Q: What does N12 give for NaRbTe (space group P-62m)?
A: The electron effective mass is 0.19 m_0.

Q: What does PET-OMAD-S (machine-learned potential) give for TiAl3-type Pd3In (space group I4/mmm) (-1% biaxial strain in the (110) plane)?
A: The average volume per atom is 15.5 Å³ per atom.

Task: estimate the rigid-ion Morse (force field) result for ZrTiSi2O8 (space group Immm).
Answer: average volume per atom 10.0 Å³ per atom

Task: estimate the PET-OMat-S (machine-learned potential) result for NiSnSb (space group R-3m) (remark: without LO-TO splitting).
Answer: maximum zone-center phonon frequency (no LO-TO splitting) 144 cm^-1

Task: estimate the HSE06 result for TlSnBr3 (space group R-3) (on the lattice of TlSnCl3).
Answer: calculated smallest valence-to-conduction band gap at the same k-point 3.271 eV

Q: What does PBEsol give for SiSn (space group I212121)?
A: The ΔH_f is 0.12 eV atom⁻¹.

Q: What does HSEsol give for Mn2AlGe (space group I4mm) (-1% uniaxial strain along [110])?
A: The calculated energy gap is 0.00 eV.

Task: estimate the PBEsol result for Ta2NbRh9 (space group P-3m1) (remark: without LO-TO splitting).
Answer: maximum zone-center phonon frequency (no LO-TO splitting) 260 cm^-1

Task: estimate the r2SCAN result for AsNbO4 (space group Cmc21) (remark: doubtful).
Answer: hole effective mass (harmonic mean over directions) 2.366 m_0

Q: What does HSE06 give for Na2BaSrP2 (space group P-4m2)?
A: The lowest zone-center optical phonon frequency (negative if imaginary) is 66.12 cm^-1.

Task: estimate the PET-OMAD-S (machine-learned potential) result for HfNbTi2C4 (space group Pmm2).
Answer: lowest zone-center optical phonon frequency (negative if imaginary) 158.3 cm^-1

Q: What does PBEsol give for ordered AlAs0.5Sb0.5 (space group P3m1) (-2.4% biaxial strain in the (10-10) plane)?
A: The total energy per atom referenced to zero strain is 11.91 meV atom⁻¹ and the mean biaxial stress (tension positive) is -3.071 GPa.

Q: What does HSE06 give for LuCuNO (space group P4/mmm)?
A: The ΔH_f is -1.19 eV atom⁻¹.

Q: What does r²SCAN+D3(BJ) give for CuSiSO2 (space group Pmc21)?
A: The lattice parameter along the a axis is 2.908 angstrom, the D_calc is 3.672 g cm⁻³, the ⟨d_NN⟩ is 1.804 angstrom, the shortest O–neighbor distance in the first coordination shell is 1.601 angstrom and the d_max from O to its first coordination shell is 1.661 angstrom.

Q: What does optB88-vdW give for BaZnO2 (space group P3121) (-3% uniaxial strain along [1-100])?
A: The calculated smallest valence-to-conduction band gap at the same k-point is 2.338 eV.

Task: estimate the SCAN+rVV10 result for BeLi2Br4 (space group I-42m).
Answer: electron effective mass 0.38 m_0